Simulation summary

[DFT-r2SCAN] TaVO5 (P4/n): formation energy per atom = -2.81 eV per atom
[DFT-r2SCAN] CaPd2B (P6_222, #180): net magnetic moment μ = 0.00 μB per atom
[DFT-r2SCAN] NaWO3 (Pnma): net magnetic moment μ = 0.00 μB per atom
[DFT-r2SCAN] KNa11Rh6F36 (P1): formation energy per atom = -2.38 eV per atom
[r2SCAN+rVV10] KSr2Mg2O2F5 (I4/mmm, #139): bulk modulus B = 92 GPa
[DFT-r2SCAN] Lu2UO6 (P-3m1, #164): shear modulus μ = 81 GPa, Young modulus = 213 GPa
[DFT-r2SCAN] (3-2-12) NaSr6O6F surface (R-3, #148): surface energy = 0.58 J/m2
[DFT-r2SCAN] (100) Ta2CN surface (I4_1/amd, #141): surface energy = 1.43 J/m2
[DFT-r2SCAN] W12C12H (P-6m2): density ρ = 15.48 g/cm3, energy of cohesion = 7.72 eV per atom, N(E_F) = 0.085 per eV per atom
[r2SCAN+U] WPoO6 (R-3, #148), element: O, face: (0 1 2): E_f(V_O) at the surface = -0.91 eV
[DFT-r2SCAN] (10-11) Li3Hf9N11 surface (P-3m1, #164): surface energy = 1.45 J/m2
[DFT-r2SCAN] Ni5Ta11O32 (Cmmm, #65) (remark: the magnetic order is undecided): net magnetic moment μ = 0.19 μB per atom
[r2SCAN+rVV10] Rb5Ce2GdS8 (Cm, #8): formation energy per atom = -1.88 eV per atom
[DFT-r2SCAN] Y9Co8Al7 (Pm): shear modulus μ = 40 GPa, Young modulus = 102 GPa
[DFT-r2SCAN] TaPt3 (P2_1/m, #11): formation energy per atom = -0.77 eV per atom
[DFT-r2SCAN] Ni9Au2O13 (Pm, #6) (remark: the magnetic order is undecided): net magnetic moment μ = 0.03 μB per atom